With SevenNet-0 (machine-learned potential), we obtain for LaYSiN2O2 (P3m1, #156) a frequency of the lowest Γ-point optical mode (negative values denote imaginary frequencies) of 91.94 1/cm.

With MEAM (force field), we obtain for MnFe2Ni5 (Cmmm, #65) a frequency of the lowest Γ-point optical mode (negative values denote imaginary frequencies) of 99.65 1/cm.

With rVV10, we obtain for C6H12N2S4 (P-1, #2) a frequency of the lowest Γ-point optical mode (negative values denote imaginary frequencies) of 70.67 1/cm, an onset energy of strong light absorption (abs. coeff. 10/μm) of 1.091 eV, a spectral reflectance at 589 nm of 18.08 %, an index of refraction at 589 nm of 2.182, a k at 589 nm of 0.728 and an index of refraction at 193 nm of 2.024.

Calculations on CoAu5 (P4/mmm, #123) with EAM (force field) yield a frequency of the lowest Γ-point optical mode (negative values denote imaginary frequencies) of 43.50 1/cm.

With MACE-MPA-0 (machine-learned potential), we obtain for PtCuAl2 (Imm2) a frequency of the lowest Γ-point optical mode (negative values denote imaginary frequencies) of 88.40 1/cm.

Calculations on Ti3MoAl2 (Cmmm, #65) with EAM (force field) yield a frequency of the lowest Γ-point optical mode (negative values denote imaginary frequencies) of 49.39 1/cm.

Calculations on CeCuO3 (R-3c, #167) with SevenNet-l3i5 (machine-learned potential) yield a frequency of the lowest Γ-point optical mode (negative values denote imaginary frequencies) of -103.0 1/cm.

With PET-MAD-S 1.6 (machine-learned potential), we obtain for Si3As4 (P-43m, #215) (ε = -4.5% along [111], all other strain components zero) a frequency of the lowest Γ-point optical mode (negative values denote imaginary frequencies) of 96.30 1/cm.

Calculations on VAg3 (Pm-3m, #221) with SevenNet-0 (machine-learned potential) yield a frequency of the lowest Γ-point optical mode (negative values denote imaginary frequencies) of 115.1 1/cm.

Calculations on C18Br6 (Fdd2, #43) (external pressure of 3 GPa) with HSE06+D3(BJ) yield a frequency of the lowest Γ-point optical mode (negative values denote imaginary frequencies) of 21.62 1/cm.

With EAM (force field), we obtain for AuPd4 (Immm, #71) a frequency of the lowest Γ-point optical mode (negative values denote imaginary frequencies) of 59.18 1/cm.

Calculations on Pt5Al (P4/mmm, #123) with DFT-r2SCAN yield a frequency of the lowest Γ-point optical mode (negative values denote imaginary frequencies) of 47.27 1/cm.